DFT results

amorphous Ga-Zn mixed oxide with a molar Ga-to-Zn ratio of 2:1, Ga atom (neighbours O at 1.85, 1.88, 1.89 and 1.96 Å; H at 1.88 and 2.13 Å; nearest metal Ga at 2.98 Å; 1.88 Å from the defect) at an O vacancy holding two H (charge +1; as two H on metals; the missing O was bonded to 2 Ga and 1 Zn; nearest metals Zn at 1.8 Å, Ga at 1.9 Å, Ga at 2.2 Å, Ga at 3.0 Å and Ga at 3.3 Å) by HSE06 on r2SCAN geometries (remark: a learned potential made the glass; the structure isn't a minimum in HSE06; this form is never the stable one in HSE06) => integrated s spin density within the atom's PAW sphere -0.003 electrons, p contribution to the atom's net spin in its projector augmented-wave (PAW) sphere 0.002 electrons, d-projected spin population within the atomic PAW sphere 0.013 electrons
wurtzite polymorph of ZnS, stress-free, single domain by r2SCAN+rVV10 (remark: not checked against measurements) => piezoelectric strain constant d$_{33}$ 2.2 pm/V, piezoelectric strain constant d$_{31}$ -1.4 pm/V, piezoelectric strain constant d$_{15}$ -4.5 pm/V, effective thin-film piezoelectric constant d33,f, clamped in plane, along c 1.35 pm/V
Ti–Rh pair (neutral atoms, isolated), lowest electronic state found, relative to the separate atoms by scalar-relativistic Hartree-Fock (remark: not checked against measurements) => interaction energy at a separation of 0.6 Å 958.8 eV, interaction energy at a separation of 0.7 Å 536.3 eV, interaction energy at a separation of 0.8 Å 303.6 eV, interaction energy at a separation of 0.9 Å 178.0 eV, interaction energy at a separation of 1 Å 107.3 eV, interaction energy at a separation of 1.1 Å 65.65 eV
HfAl (Cmcm), single Hf self-diffusion hop by the vacancy mechanism, 4.27 Å jump with fractional vector 0, 0, 1 by r2SCAN + a wind-force scattering model (remark: this method missed its lab check; another atom leaves its site on the way; its sign is often wrong in transition metals) => electron-wind parameter K = ρZ_wind for I ∥ jump vector, counted negative when the wind drives the atom along the electron flow -400 μΩ cm
*N(CH$_{3}$)$_{2}$ → *CH$_{3}$NCH$_{2}$ + *H on Al$_{3}$Ti(110) (Al-terminated) by r2SCAN+rVV10//rev-vdW-DF2 (remark: the same calculation in rev-vdW-DF2 missed its lab check) => activation energy (E$_{a}$) relative to the adsorbed reactant state 1.33 eV
CH on Se's site in free-standing monolayer InSe by HSE (remark: such sites, shapes and spins missed their lab check) => net spin magnetic moment (q = +1) 0.0 μB, net spin magnetic moment (q = 0) 1 μB, net spin magnetic moment (q = -1) 0.0 μB
amorphous multicomponent oxide with In, Ga and Zn cations in a mole ratio of 1:1:2, O atom (bonded to 2 In and 1 Zn; 3.76 Å from the defect) at interstitial H (charge +1; as a hydroxyl; nearest metals Ga at 2.3 Å, Zn at 2.4 Å, Ga at 2.7 Å, Zn at 2.9 Å and Ga at 3.6 Å) by r²SCAN (remark: such values missed their lab check; a learned potential made the glass) => ¹⁷O quadrupolar coupling constant C_Q 3.76 MHz, asymmetry parameter η of the electric field gradient tensor 0.66
Cl_O defect in a-In-Ga-Zn-O with a cation ratio of In:Ga:Zn = 1:3:6, charge +1, as a chloride ion, with Cl bonded to Zn at 2.35 Å, Zn at 2.55 Å, Ga at 2.63 Å, In at 2.78 Å by r²SCAN (remark: a learned potential made the glass) => highest harmonic LVM wavenumber of the defect in a rigid host 246 cm⁻¹, Bader charge q$_{Bader}$ of that Cl -0.67 e
interstitial F in amorphous In-Ga-O with an In/Ga atomic ratio of 1/2, at a site where it rests at charge -1 as a fluoride ion, with F bonded to Ga at 2.01 Å, Ga at 2.05 Å, Fermi level at the conduction band minimum, against ½F2 by HSE06 (relaxed in HSE06) (remark: a learned potential made the glass; not checked against measurements; one site in one model) => energy required to form the defect in charge state -1 -3.27 eV
loss of SiH$_{3}$ from cyclo[CH(SiH$_{3}$)CHCHCHCH](a) to give Cp(a) + SiH$_{3}$(a) on tetragonal-phase MoSi$_{2}$ (Si-terminated (112) surface) by harmonic transition-state theory on r2SCAN+rVV10//rev-vdW-DF2 (remark: the same calculation in rev-vdW-DF2 missed its lab check on barriers; a much lower path may exist) => log10(k$_{1}$/s⁻¹), forward step, T = 200 °C -2.7, log10(k$_{1}$/s⁻¹), forward step, T = 300 °C 0.2, log10(k$_{1}$/s⁻¹), forward step, T = 400 °C 2.2, log10 of the reactive sticking coefficient at 300 °C -3.0
diamond cubic Si (Fd-3m), interstitial Sc, in its lowest form at each charge by HSE (remark: the spin is unsure; a charge isn't stable at this strain) => (+1/0) transition level above the valence band maximum under +2% biaxial (001) in-plane strain, for the lowest-energy orientation 0.837 eV
low-density a-InGaZnO$_{4}$ model with ρ = 5.53 g·cm⁻³, O atom (bonded to 1 In, 1 Ga and 1 Zn; 3.85 Å from the defect) at an O vacancy holding two H (charge +2; as one H on metal and a hydroxyl; the missing O was bonded to 1 In and 2 Ga; nearest metals Ga at 1.7 Å, In at 2.2 Å, Ga at 2.5 Å, Zn at 3.0 Å and Ga at 3.5 Å) by LAK on r2SCAN geometries (remark: such values missed their lab check; a learned potential made the glass) => ¹⁷O quadrupolar coupling constant C_Q 5.24 MHz
amorphous multicomponent oxide with In, Ga and Zn cations in a mole ratio of 2:3:1, In atom (neighbours O at 2.06, 2.09, 2.17, 2.21, 2.22 and 2.31 Å; nearest metal Ga at 3.26 Å), defect-free, quenched sample 2 by HSE06 ΔSCF on r2SCAN geometries (remark: not checked against measurements; a learned potential made the glass) => XPS chemical shift ΔE$_{b}$ of the In 3d level relative to its mean in the defect-free film -0.65 eV
bulk Cu2O (Pn-3m), etch reaction 1/2 Cu2O(s) + CH3OH(g) → Cu(OCH3)(g) + 0.5 H2O(g) by HSE06-D3(BJ)//r2SCAN+rVV10 (remark: only r2SCAN+rVV10 has a lab check's verdict) => overall reaction energy per removed atom 3.05 eV
aqueous reaction H3PO4 + Zr(OH)3(OSi(OH)3) → Si(OH)3(OP(O)(OH)2) + Zr(OH)4, undissociated molecules at 1 mol/L in pure water, no explicit solvent by ωB97M-V/C-PCM//B3LYP-D4 (remark: checked against only a few measurements) => Gibbs free energy of reaction at 25 °C 18.0 kJ/mol
amorphous SiO2 with 4.1 OH per nm², carrying the product of O-H* + Mo(PhEt)2 → O-Mo(PhEt)(PhEt·H)*, reaction Mo(PhEt)(PhEt·H)* + H2 → MoH(PhEt)(PhEt·H)* + H* (with that H on an atom that held the fragment), 1.45 nm² cell by rev-vdW-DF2//r2SCAN+rVV10 (remark: not checked against measurements; a product has no bond to the surface, and might desorb; a structure isn't fully relaxed; one patch of a glass that a learned potential made; other bonds change too; the precursor's own reaction is doubtful; the slab has a lower form) => reaction energy before product desorption, relative to the separated reactants -0.08 eV
H$_{2}$* + Br* → HBr* + H* on Mo(111) by RPBE//rev-vdW-DF2 (remark: not checked against measurements) => reaction energy at infinite separation of the adsorbed species 1.46 eV
SnO$_{2}$ (P42/mnm) with a substitutional titanium concentration of 1.1×10²¹ cm⁻³ (4.17% of the tin positions), periodic array of neutral dopants, at the undoped r2SCAN lattice, no spin-orbit coupling by r²SCAN (remark: not checked against measurements) => relative conduction band velocity at E$_{F}$ assuming one electron per dopant (doped over undoped, with the dopant-array band-folding correction) 0.94, Bloch spectral weight of the unfolded CB where E$_{F}$ would lie if each dopant donated one electron 95 %, Ti contribution to the conduction band at the energy reached by filling it with one electron per dopant 1.2 %, contribution of the replaced host atom to the conduction band before doping, at the Fermi level for one electron per dopant 2.2 %
Ir (Fm-3m), randomly placed interstitial C atoms, 12.0 per 100 lattice sites by GGA-PBEsol => theoretical density 21.4 g/cm³, ΔV/V$_{0}$ vs. the defect-free crystal with equal site count (uncertainty ≥ 0.5 percentage points) 6.9 %
bare Ru(0001), band of the in-plane vibration of H bonded to three Ru (the lower in wavenumber of 2 such; one mode per cell) at the reacting site after the step aniline → NHPh* + H* (aniline dissociates at a bond to H), 1.0 nm² cell by GGA-PBEsol (remark: such values missed their lab check in r2SCAN+rVV10; the product may have lower forms) => harmonic frequency 794 cm⁻¹
zinc-blende BP (F-43m), Cr on B's site, neutral, 3 unpaired electrons, 1e20 defects/cm³ by PBEsol (partly with r2SCAN force constants) + T-matrix and Boltzmann transport (remark: the same calculation in r2SCAN missed its lab check; leaves out scattering by the defect's spin or reorientation; rough, as its electronic state depends on the k-points; sensitive to a small gap between the defect's levels) => lattice thermal conductivity κ$_{L}$ at 300 K in the mass-only approximation for defect scattering 219 W m⁻¹ K⁻¹, lattice thermal conductivity κ$_{L}$ at 300 K including only the force-constant perturbation of the defect 96.3 W m⁻¹ K⁻¹
one Cu adatom at the A step of Al(111), the step with a square microfacet by transition-state theory on PBEsol with r2SCAN+rVV10's prefactor (remark: the same calculation in r2SCAN+rVV10 missed its lab check on barriers) => k$_{hop}$,down per path (T = 25 °C) 1e+06 s⁻¹, k$_{hop}$,down per path (T = 100 °C) 2e+07 s⁻¹, k$_{hop}$,down per path (T = 250 °C) 6.2e+08 s⁻¹, k$_{hop}$,down per path (T = 400 °C) 4.1e+09 s⁻¹
alpha-Al2O3 (R-3c), P on Al's site, net spin 0 μB at charge 0 and 1 μB at charge -1 by r²SCAN => offset ΔQ of the potential energy curve minima for charge states 0 and -1 3.41 amu^½ Å, maximum displacement of any atom between the q = 0 and q = -1 geometries 0.34 Å
Nb (Im-3m), free-standing 0.66 nm thick (100) film, 4 atomic layers, 300 K, current along [001] by RPBE on rescaled r2SCAN geometries (remark: not checked against measurements; functionals differ widely on its moments) => ballistic electrical conductance per unit width with a rigid -0.2 eV shift of the Fermi level 9.90 G₀/nm, ballistic electrical conductance per unit width with a rigid -0.1 eV shift of the Fermi level 9.35 G₀/nm, ballistic electrical conductance per unit width with a rigid +0.1 eV shift of the Fermi level 10.8 G₀/nm, ballistic electrical conductance per unit width with a rigid +0.2 eV shift of the Fermi level 10.8 G₀/nm
gaseous AlMe2Et, name: ethyldimethylaluminium by binary-encounter-Bethe (BEB) theory on Hartree-Fock orbitals with an ωB97M-V threshold (remark: not checked against measurements) => Maxwellian EII rate coefficient at kT_e = 2 eV 3.7e-16 m³/s, Maxwellian EII rate coefficient at kT_e = 3 eV 3e-15 m³/s, Maxwellian EII rate coefficient at kT_e = 5 eV 2e-14 m³/s, Maxwellian EII rate coefficient at kT_e = 10 eV 1.1e-13 m³/s
adsorbed NbCl$_{5}$ + adsorbed H → adsorbed NbCl$_{4}$ + adsorbed HCl on Si-terminated NbSi$_{2}$(10$\bar{1}$2) by rev-vdW-DF2 (remark: this method missed its lab check; a lower path, on which other bonds change too, may exist) => ΔE‡ from the separately adsorbed reactants 2.09 eV
self-trapped holes (a peroxide at charge +2) in amorphous In-Ga oxide (In:Ga = 2:1), on atoms within a few Å of an O site at the top of the valence band, originally bonded to In at 2.14 Å, In at 2.19 Å, In at 2.20 Å, In at 2.27 Å, Fermi level at the conduction band minimum, against the perfect film by HISS (remark: a learned potential made the glass; not checked against measurements, and a related check on crystals missed; one site in one model) => energy required to form the defect in charge state +2 3.21 eV
the aqueous cleavage of the Si-N bond of Si(OH)3-NHSiH3 (a cluster model of silicon nitride) by water (helped by acetic acid), 3 further explicit waters, etchant at 1 mol/L, associative path by ωB97M-V/SMD//B3LYP-D4 (remark: this method missed its lab check; ωB97M-V's Si-N barriers are far below those from measured etch rates) => ΔG‡(25 °C, largest rise from reactants or any earlier minimum) 46.8 kJ/mol, per-bond log10 TST rate (rate in s⁻¹) for 1 M etchant at T = 25 °C 4.6, dilute-limit log k at 25 °C (k = second-order Eyring rate constant per bond in M⁻¹ s⁻¹) 4.6
HZO (HfZrO$_{4}$) (Pc), Al$_{\mathrm{Zr}}$–V$_{\mathrm{O}}$ complex, polar orthorhombic phase, Hf and Zr in alternate (001) planes, charge +1, on the O site with 2 Zr at 2.04 to 2.16 Å and 1 Hf at 2.13 Å, atom: Al with 5 O at 1.82 to 1.95 Å, part of the defect by PBEsol ΔSCF on r2SCAN geometries (remark: such values missed their lab check, which had only other elements) => Al 2p binding energy minus that of aluminum substituting for hafnium in charge state -1 0.21 eV
O-site vacancy in the amorphous phase of Ga$_{2}$O$_{3}$, 180-atom sample no. 1, Fermi level at the conduction band minimum, against ½O2 by r²SCAN (remark: a learned potential made the glass; not checked against measurements) => ΔE$_{f}$(min) + ΔE$_{m}$(long-range) for charge state +2 5.39 eV
aminated monoclinic HfO2(001), with 3.8 bridging NH2 and 3.8 bridging OH per nm², O atom (bonded to C, and to 2 Hf of the surface) of intact adsorbed acetic acid, coverage 0.95 per nm² by r2SCAN ΔSCF on r2SCAN+rVV10 geometries (remark: its lab check passed, but had no case like this; the surface is metastable, as it has a lower form; at best metastable, as a reacted form is lower; a bond of the surface opens) => O 1s XPS peak position on a binding-energy scale zeroed at the adsorbate-free surface's vacuum level and calibrated with one measured line 535.93 eV, oxygen 1s core-electron binding energy shift (ΔCEBE) from the same level in the substrate 1.22 eV, initial-state O 1s chemical shift referenced to the substrate signal 0.39 eV, O 1s XPS shift due to final-state effects, measured from the substrate's own peak 0.83 eV
second intermediate in the aqueous oxidation of the Ge-Si bond of Ge(OSiH3)(SiH3)2-SiH3 (a cluster model of SiGe under its native oxide) by H2O2, 3 further explicit waters, etchant at 1 mol/L, multistep oxidation; at this point: with the bond broken and nothing in its place by B3LYP-D4/C-PCM => d(Ge–Si) for the bond to the leaving group 4.579 Å